Simulation summary

α-Ge₃N₄, -1.2% uniaxial strain along [11-20] / r2SCAN+D3(BJ) / E_strained − E_unstrained: 1.432 meV atom⁻¹ / applied uniaxial stress (σ > 0 for tension): -3.058 GPa